Simulation summary

amorphous-phase InGaZnO4, In atom (neighbours O at 2.10, 2.14, 2.19, 2.21 and 2.25 Å; nearest metal In at 3.23 Å; 4.96 Å from the defect) at an O vacancy (charge +1; the missing O was bonded to 1 In, 1 Ga and 2 Zn; nearest metals Ga at 1.9 Å, Zn at 2.2 Å, Zn at 2.3 Å, In at 2.5 Å and Zn at 3.3 Å) / DFT-r2SCAN (remark: not checked against measurements; a learned potential made the glass; it may ionize in a larger cell; this method's Ga and In couplings were 30 to 70% too small in two measured radicals; the isotropic part lacks core polarization; this form is never the stable one in HSE06) / isotropic ¹¹⁵In hyperfine coupling 261 MHz / principal ¹¹⁵In hyperfine value (smallest in size) 258 MHz / principal ¹¹⁵In hyperfine value (middle in size) 259 MHz / principal ¹¹⁵In hyperfine value (largest in size) 267 MHz